DFT results

Q: What does r²SCAN give for MgGa2GeN4 in Pnma?
A: The ρ_calc is 5.19 g/cm³, the signed distance to the hull of all other phases (positive above) is 32 meV atom⁻¹ and the atomization energy per atom is 4.46 eV per atom.

Q: What does r²SCAN give for TcAu2Tl5 in I4/mcm, #140?
A: The ρ_calc is 13.03 g/cm³, the signed distance to the hull of all other phases (positive above) is 317 meV atom⁻¹, the atomization energy per atom is 2.67 eV per atom and the density of states at the Fermi energy is 0.39 per eV per atom.

Task: estimate the r2SCAN+rVV10 result for ZrN2O5 in P-1, #2.
Answer: ρ_calc 2.95 g/cm³ and atomization energy per atom 5.25 eV per atom

Q: What does r2SCAN+rVV10 give for MgAuInSe2 in P2_1/m, #11?
A: The ρ_calc is 6.95 g/cm³, the signed distance to the hull of all other phases (positive above) is 61 meV atom⁻¹, the atomization energy per atom is 3.53 eV per atom and the density of states at the Fermi energy is 0.09 per eV per atom.

Q: What does r2SCAN+rVV10 give for Ag3AlP2 in I-42d?
A: The ρ_calc is 6.33 g/cm³, the signed distance to the hull of all other phases (positive above) is 214 meV atom⁻¹ and the atomization energy per atom is 3.43 eV per atom.

Task: estimate the r²SCAN result for AgTiVO5 in P-1, #2.
Answer: ρ_calc 4.89 g/cm³ and signed distance to the hull of all other phases (positive above) 23 meV atom⁻¹

Task: estimate the r²SCAN result for Ba2AlNbO6 in Fm-3m, #225.
Answer: ρ_calc 6.42 g/cm³ and atomization energy per atom 6.34 eV per atom

Task: estimate the r2SCAN+U result for perovskite-type CdVO3.
Answer: ρ_calc 6.58 g/cm³ and signed distance to the hull of all other phases (positive above) 45 meV atom⁻¹

Q: What does r²SCAN give for Zr4BN3 in Pm-3m, #221?
A: The ρ_calc is 6.87 g/cm³, the signed distance to the hull of all other phases (positive above) is 21 meV atom⁻¹, the atomization energy per atom is 7.08 eV per atom and the density of states at the Fermi energy is 0.30 per eV per atom.

Q: What does r²SCAN give for CrGe4 in Im-3m?
A: The ρ_calc is 6.08 g/cm³, the signed distance to the hull of all other phases (positive above) is 287 meV atom⁻¹, the atomization energy per atom is 3.52 eV per atom and the density of states at the Fermi energy is 0.49 per eV per atom.

Task: estimate the r2SCAN+U result for LuFe2CrO6 in P1.
Answer: ρ_calc 6.85 g/cm³ and signed distance to the hull of all other phases (positive above) 37 meV atom⁻¹

Task: estimate the r2SCAN+rVV10 result for Ge5C2F2 in P-1, #2.
Answer: ρ_calc 4.33 g/cm³, signed distance to the hull of all other phases (positive above) 73 meV atom⁻¹, atomization energy per atom 4.83 eV per atom and density of states at the Fermi energy 0.01 per eV per atom

Task: estimate the r²SCAN result for NaN3 in R-3m, #166.
Answer: ρ_calc 1.88 g/cm³, signed distance to the hull of all other phases (positive above) -18 meV atom⁻¹ and atomization energy per atom 3.99 eV per atom
In the lab, it shows a density of 1.846 g/cm³ (hexagonal, 293 K).

Task: estimate the r2SCAN+rVV10 result for CuBiSb2 in P4/nmm, #129.
Answer: ρ_calc 8.04 g/cm³, signed distance to the hull of all other phases (positive above) 192 meV atom⁻¹, atomization energy per atom 2.88 eV per atom and density of states at the Fermi energy 0.53 per eV per atom

Q: What does r²SCAN give for TiMo4Ga2 in P2/c, #13?
A: The ρ_calc is 8.80 g/cm³, the signed distance to the hull of all other phases (positive above) is 57 meV atom⁻¹, the atomization energy per atom is 4.92 eV per atom and the density of states at the Fermi energy is 0.43 per eV per atom.

Task: estimate the r²SCAN result for Fe4OTe5 in Pmc2_1, #26.
Answer: ρ_calc 4.95 g/cm³, signed distance to the hull of all other phases (positive above) 189 meV atom⁻¹ and atomization energy per atom 3.47 eV per atom

Task: estimate the r²SCAN result for MnCuAs in P4/nmm, #129.
Answer: ρ_calc 6.50 g/cm³ and atomization energy per atom 3.54 eV per atom

Q: What does r²SCAN give for Co2IrSn in F-43m, #216?
A: The ρ_calc is 12.54 g/cm³, the signed distance to the hull of all other phases (positive above) is 179 meV atom⁻¹, the atomization energy per atom is 4.91 eV per atom and the density of states at the Fermi energy is 0.66 per eV per atom.

Q: What does r²SCAN give for Cu2PtRuO5 in P2/m?
A: The ρ_calc is 8.33 g/cm³, the signed distance to the hull of all other phases (positive above) is 62 meV atom⁻¹ and the density of states at the Fermi energy is 0.26 per eV per atom.

Task: estimate the r2SCAN+rVV10 result for RuSiO6 in P-42_1m, #113.
Answer: ρ_calc 3.74 g/cm³, signed distance to the hull of all other phases (positive above) 157 meV atom⁻¹ and atomization energy per atom 5.05 eV per atom

Task: estimate the r²SCAN result for Mn7Ir4Pt in P-4m2, #115.
Answer: ρ_calc 13.44 g/cm³, signed distance to the hull of all other phases (positive above) 44 meV atom⁻¹, atomization energy per atom 5.17 eV per atom and density of states at the Fermi energy 0.60 per eV per atom

Task: estimate the r2SCAN+rVV10 result for Cs3Sb2Br9 in P-3m1.
Answer: ρ_calc 4.41 g/cm³, signed distance to the hull of all other phases (positive above) -34 meV atom⁻¹ and atomization energy per atom 2.87 eV per atom

Q: What does r²SCAN give for CaSn(CO3)2 in P2_12_12, #18?
A: The ρ_calc is 3.07 g/cm³, the signed distance to the hull of all other phases (positive above) is 110 meV atom⁻¹ and the atomization energy per atom is 5.63 eV per atom.

Task: estimate the r²SCAN result for YRuVO6 in P2_1/c, #14.
Answer: ρ_calc 5.55 g/cm³, signed distance to the hull of all other phases (positive above) 128 meV atom⁻¹ and atomization energy per atom 6.04 eV per atom

Task: estimate the r²SCAN result for MgBeMo2N4 in R3m, #160.
Answer: ρ_calc 6.29 g/cm³, signed distance to the hull of all other phases (positive above) 45 meV atom⁻¹, atomization energy per atom 5.44 eV per atom and density of states at the Fermi energy 0.05 per eV per atom

Task: estimate the r2SCAN+U result for LiMn2MoO4 in I4/mmm, #139.
Answer: ρ_calc 5.44 g/cm³

Task: estimate the r²SCAN result for Cu2AgIn3 in Cm, #8.
Answer: ρ_calc 8.40 g/cm³, signed distance to the hull of all other phases (positive above) 20 meV atom⁻¹ and density of states at the Fermi energy 0.30 per eV per atom

Q: What does r2SCAN+rVV10 give for LuBiSnO6 in Pna2_1, #33?
A: The ρ_calc is 8.74 g/cm³ and the atomization energy per atom is 5.21 eV per atom.

Q: What does r2SCAN+rVV10 give for FeTa3N6 in C2/m?
A: The ρ_calc is 9.25 g/cm³, the signed distance to the hull of all other phases (positive above) is 48 meV atom⁻¹, the atomization energy per atom is 6.91 eV per atom and the density of states at the Fermi energy is 0.10 per eV per atom.

Task: estimate the PBEsol result for Nb3Fe2Co4Al3 in P-3m1, #164.
Answer: ρ_calc 7.70 g/cm³, signed distance to the hull of all other phases (positive above) 16 meV atom⁻¹ and density of states at the Fermi energy 0.43 per eV per atom

Q: What does r²SCAN give for CaLaMgTaO6 in R3, #146?
A: The ρ_calc is 6.44 g/cm³, the signed distance to the hull of all other phases (positive above) is 18 meV atom⁻¹ and the atomization energy per atom is 6.66 eV per atom.

Q: What does r2SCAN+rVV10 give for FeSnAs in P4/nmm, #129?
A: The ρ_calc is 7.07 g/cm³, the signed distance to the hull of all other phases (positive above) is 43 meV atom⁻¹, the atomization energy per atom is 3.86 eV per atom and the density of states at the Fermi energy is 0.44 per eV per atom.